crystal	case	method	remark	energy of molecular adsorption, with negative values meaning bound [eV]
non-crystalline SiO₂ with 4.1 surface OH groups per square nanometer	bis(ethylcyclopentadienyl)ruthenium adsorbed on a full inhibitor layer of bis(dimethylamino)dimethylsilane (bound by SiMe2(NMe2)2 + H* → SiC4H12N* + C2H7N; 2.1 per nm²), less one molecule per cell,, 1.45 nm² supercell	optB88-vdW//r2SCAN+rVV10	not checked against measurements; one patch of a glass that a learned potential made; the reference layer relaxed to a lower form; the slab has a lower form	-1.30